Simulation summary

r²SCAN predicts that LaMgSi2 (lanthanum magnesium silicide) (Cmmm, #65) has a ΔHf of -0.6 eV/atom.